DFT results

| crystal | space group | theory | largest atomic magnetic moment [μ_B] | net magnetization [T] | modulus of the electron spin polarization P(EF) [%] | ferromagnetic stabilization energy relative to the lowest competing magnetic order [meV per magnetic atom] |
|---|---|---|---|---|---|---|
| Co3NiN | Pm-3m | r²SCAN | 1.61 | 1.31 | 81 | 84 |